First-principles data

r2SCAN + dilute-defect thermodynamics run on Al₃Ni intermetallic in Pnma, Al-rich by 0.2 at.% (remark: this method missed its lab check on diffusion in compounds) finished: Q_eff for Al vacancy-mediated diffusion, ∥ b, 300 °C (E_f + E_m) = 2.44 eV, Q_eff for Ni vacancy-mediated diffusion, ∥ b, 300 °C (E_f + E_m) = 2.40 eV, apparent activation energy for b-axis diffusion at 300 °C, Al interstitial mechanism, formation plus migration = 2.14 eV, apparent activation energy for b-axis diffusion at 300 °C, Ni interstitial mechanism, formation plus migration = 3.12 eV
r2SCAN + dilute-defect thermodynamics run on CuAl₂ intermetallic in I4/mcm, Cu-rich by 0.2 at.% (remark: this method missed its lab check on diffusion in compounds) finished: effective diffusion activation energy, Al vacancy mechanism, c direction, 300 °C, including vacancy formation and migration = 1.56 eV, effective diffusion activation energy, Cu vacancy mechanism, c direction, 300 °C, including vacancy formation and migration = 2.17 eV, effective activation energy for diffusion along c via the Al antisite-vacancy pair at 300 °C (formation + migration) = 3.54 eV, effective activation energy for divacancy-mediated diffusion along the c axis at 300 °C (formation + migration) = 2.85 eV, c-axis effective activation energy for diffusion mediated by Al interstitials at 300 °C, E_f + E_m = 2.95 eV, c-axis effective activation energy for diffusion mediated by Cu interstitials at 300 °C, E_f + E_m = 1.49 eV
r2SCAN + dilute-defect thermodynamics run on Al₈Mo₃ intermetallic in C2/m, 0.2 at.% excess Mo, monoclinic angle β = 101° (remark: this method missed its lab check on diffusion in compounds) finished: effective diffusion activation energy, Al vacancy mechanism, c direction, 300 °C, including vacancy formation and migration = 2.76 eV, c-axis effective activation energy for diffusion mediated by Al interstitials at 300 °C, E_f + E_m = 5.83 eV
RPBE + dilute-defect thermodynamics run on Pd2Al3 in P-3m1, 0.2 at.% excess Pd (remark: the same calculation in r2SCAN missed its lab check on diffusion in compounds) finished: effective diffusion activation energy, Al vacancy mechanism, c direction, 300 °C, including vacancy formation and migration = 2.39 eV, c-axis effective activation energy for diffusion mediated by Al interstitials at 300 °C, E_f + E_m = 1.28 eV
r2SCAN + dilute-defect thermodynamics run on Al₃Zr intermetallic in I4/mmm, Al-rich by 0.2 at.%, D0_23 phase (remark: this method missed its lab check on diffusion in compounds) finished: effective diffusion activation energy, Al vacancy mechanism, c direction, 300 °C, including vacancy formation and migration = 3.28 eV
PBEsol + dilute-defect thermodynamics run on Al₅W intermetallic in P6₃22, Al-rich by 0.2 at.% (remark: the same calculation in r2SCAN missed its lab check on diffusion in compounds) finished: effective activation energy for Al-vacancy-mediated diffusion in the basal plane at 300 °C (formation + migration) = 2.24 eV, apparent basal-plane diffusion activation energy at 300 °C, Al antisite–vacancy complex mechanism, formation plus migration = 4.95 eV, in-plane (basal) effective diffusion activation energy for interstitial Al at 300 °C, sum of formation and migration energies = 4.47 eV